Simulation summary

Formula; Space group; Functional; Lowest optical phonon at the zone centre (negative if imaginary) [cm⁻¹]
RuIr2Co; Cm; PET-OMat-S (machine-learned potential); 100.9